Computed values

Calculations on Sc5Al3N8 [P3m1] with LDA (remark: doubtful: it includes the strain energy of another functional's geometry) yield a configurational energy relative to the ordered P-6m2 structure containing 75% unlike pairs of -27.95 meV per atom.